compound & symmetry & theory & ΔEf [eV atom⁻¹] \\
\hline
LiAgBa2F6 & Fm-3m & PW91 & -2.96 \\
monoclinic Ba₂Mg₃Zr₂Co₂ & P2/m & PBE & 0.10 \\